- Ga-site vacancy close to the Al<sub>2</sub>O<sub>3</sub>/In<sub>0.5</sub>Ga<sub>0.5</sub>As(001) interface (As-terminated substrate), top interface Al<sub>2</sub>O<sub>3</sub>/In<sub>0.5</sub>Ga<sub>0.5</sub>As(001) with As termination, no. 1, 5.4 Å on the In<sub>0.5</sub>Ga<sub>0.5</sub>As side: HISS (remark: one site in one model; the defect moves or rebonds away from this site; the same calculation in HSE06 missed its lab check) energy of the +3/+1 transition level relative to the valence-band edge of In<sub>0.5</sub>Ga<sub>0.5</sub>As 0.06 eV, energy of the +1/-3 transition level relative to the valence-band edge of In<sub>0.5</sub>Ga<sub>0.5</sub>As 0.76 eV